Computed values

We ran DFT-HSE06 on defect complex of an oxygen vacancy and an added sulfur atom near the a-Al₂O₃/a-In₃GaZn₂O₈ heterointerface (at a depth of 0.4 Å in amorphous Al₂O₃ from interface 1) (remark: one site in one model; shallow levels aren't counted; the passivant doesn't stay bonded at the defect; a more oxidized form may be more stable; its depth differs with its charge) and found that its most stable defect charge state with the Fermi energy at the amorphous In₃GaZn₂O₈ valence-band edge is 6 e.
We ran TASK on interstitial In atom in the vicinity of the a-HfO₂/a-In₃GaZn₂O₈ interface (1.0 Å into the amorphous HfO2 from interface 1, bonded to 4 O at charge +3, bonded to 1 In + 3 O at charge +1) (remark: one site in one model; shallow levels aren't counted; includes a wider rearrangement of the stack) and found that its most stable defect charge state with the Fermi energy at the amorphous In₃GaZn₂O₈ valence-band edge is 3 e and its stable charge state at the CBM of amorphous In₃GaZn₂O₈ is 1 e.